DFT results

- zircon-type VLuO₄ in I4₁/amd, no. 141, Zn atom occupying a vanadium lattice site (Zn_V), 1 of 6 replaced: r²SCAN+rVV10 substitution energy 10.83 eV
- PtIr in P4/nmm, no. 129, Rh atom occupying an Ir lattice site (RhIr), 1 of 16 replaced: HSE substitution energy -0.16 eV
- Cr₆LaS₈ in R3̄, no. 148, P atom occupying a S lattice site (PS) (3-fold site), 1 of 16 replaced: GGA-PBEsol substitution energy 1.67 eV
- NbIrZn in P-62m, Li substituting for Zn, 1 in 9: r²SCAN substitution energy 0.66 eV
- AlB2-type ZrB2 in P6/mmm, La substituting for Zr, 1 in 8: GGA-PBEsol substitution energy 4.11 eV
- Mo₃MgS₄ in P1̄, no. 2, Sc atom occupying a Mg lattice site (ScMg), 1 of 4 replaced: GGA-PBEsol substitution energy -0.61 eV
- zeta′-SnAu₅, Sc atom occupying a Sn lattice site (ScSn), 1 of 4 replaced: r²SCAN (remark: doubtful) substitution energy -2.48 eV
- VHf₂N₃ in P3̄m1, no. 164, Ti atom occupying a vanadium lattice site (Ti_V), 1 of 4 replaced: GGA-PBEsol (remark: doubtful) substitution energy -1.71 eV